UY$_2$K$_2$Se$_6$ [#12] / r²SCAN+rVV10 / density of states effective mass for electrons: 11 m_0 / conduction band effective density of states N$_c$ at room temperature: 9e+20 per cm³ / energy difference from the first conduction band to the next with the same spin: 0.14 eV / m$_h$: 14 m_0 / DOS effective mass m*$_{DOS}$ (holes): 8.1 m_0 / effective density of states in the valence band at room temperature: 5.8e+20 per cm³
Mo$_3$Mg$_2$Tl$_2$O$_{12}$ [#198] / DFT (r2SCAN) / density of states effective mass for electrons: 16 m_0 / conduction band effective density of states N$_c$ at room temperature: 1.6e+21 per cm³ / energy distance from the lowest conduction band to the next: 0.00 eV / m$_h$: 13 m_0 / DOS effective mass m*$_{DOS}$ (holes): 14 m_0 / effective density of states in the valence band at room temperature: 1.3e+21 per cm³
Ru$_4$MgSr$_{10}$O$_{20}$ [#87] / DFT (r2SCAN) / density of states effective mass for electrons: 8.7 m_0 / conduction band effective density of states N$_c$ at room temperature: 6.5e+20 per cm³ / energy difference from the first conduction band to the next with the same spin: 0.13 eV / m$_h$: 8.3 m_0 / DOS effective mass m*$_{DOS}$ (holes): 10 m_0 / effective density of states in the valence band at room temperature: 8.2e+20 per cm³
Ca$_3$TeS$_2$ [#71] / r²SCAN+rVV10 / density of states effective mass for electrons: 0.87 m_0 / conduction band effective density of states N$_c$ at room temperature: 2e+19 per cm³ / energy distance from the lowest conduction band to the next: 0.54 eV / m$_h$: 0.49 m_0 / DOS effective mass m*$_{DOS}$ (holes): 0.63 m_0 / effective density of states in the valence band at room temperature: 1.3e+19 per cm³
Np$_2$CaBa$_3$O$_9$ [#12] / DFT (r2SCAN) / density of states effective mass for electrons: 9.9 m_0 / conduction band effective density of states N$_c$ at room temperature: 7.8e+20 per cm³ / energy difference from the first conduction band to the next with the same spin: 0.02 eV / m$_h$: 13 m_0 / DOS effective mass m*$_{DOS}$ (holes): 10 m_0 / effective density of states in the valence band at room temperature: 8.1e+20 per cm³
PbSrTeO$_6$ [#163] / DFT (r2SCAN) / density of states effective mass for electrons: 0.46 m_0 / conduction band effective density of states N$_c$ at room temperature: 7.9e+18 per cm³ / energy distance from the lowest conduction band to the next: 0.57 eV / m$_h$: 6.7 m_0 / DOS effective mass m*$_{DOS}$ (holes): 9.4 m_0 / effective density of states in the valence band at room temperature: 7.2e+20 per cm³
Ba$_2$FeHP$_4$O$_{14}$ [#1] / r²SCAN+U / density of states effective mass for electrons: 21 m_0 / conduction band effective density of states N$_c$ at room temperature: 2.4e+21 per cm³ / energy difference from the first conduction band to the next with the same spin: 0.01 eV / opposite-spin CB edge relative to the overall CB minimum: 3.31 eV / m$_h$: 11 m_0 / DOS effective mass m*$_{DOS}$ (holes): 6.7 m_0
C14H10ClNO3S [P-1] / r²SCAN+rVV10 / density of states effective mass for electrons: 12 m_0 / conduction band effective density of states N$_c$ at room temperature: 1e+21 per cm³ / energy distance from the lowest conduction band to the next: 0.01 eV / m$_h$: 5.1 m_0 / DOS effective mass m*$_{DOS}$ (holes): 5.1 m_0 / effective density of states in the valence band at room temperature: 2.9e+20 per cm³